DFT results

compound	system	functional	remark	adsorption Gibbs free energy ΔG_ads(T, p) at T = 200 °C and p = 10 Pa, harmonic approximation [eV]	adsorption Gibbs free energy ΔG_ads(T, p) at T = 300 °C and p = 10 Pa, harmonic approximation [eV]	adsorption Gibbs free energy ΔG_ads(T, p) at T = 400 °C and p = 10 Pa, harmonic approximation [eV]
N₂ on Mo(110)	-	optB88-vdW//rev-vdW-DF2	the same calculation in rev-vdW-DF2 missed its lab check on binding energies	-0.34	-0.09	0.15
Al(Me-amd)(CH3)2 adsorbed on Ru(10-15)	Me-amd: N,N'-dimethylacetamidinate	rev-vdW-DF2	this method missed its lab check on binding energies; some starts fell apart, so it may be short-lived	-1.37	-1.02	-0.67